Calculated properties

Q: What does r2SCAN give for monoclinic HLiS [C2, monoclinic]?
A: The density is 1.39 g/cm³, the energy above competing phases is 19 meV/atom and the cohesive energy is 3.14 eV/atom.
Measurements on HLiS (P42/mmc) find a density of 1.38 g/cm³.

Task: estimate the r²SCAN+rVV10 result for tetragonal AgRbSe [P4/nmm, tetragonal].
Answer: density 5.49 g/cm³, energy above competing phases 24 meV/atom and cohesive energy 3.01 eV/atom

Task: estimate the r2SCAN result for rhombohedral CsGdO8S2 [R32, rhombohedral].
Answer: density 3.90 g/cm³ and cohesive energy 5.00 eV/atom

Q: What does r2SCAN give for hexagonal AuBaSi [P63/mmc, hexagonal]?
A: The density is 7.38 g/cm³, the energy above competing phases is 49 meV/atom, the cohesive energy is 4.04 eV/atom and the states at Fermi level is 0.68 per eV per atom.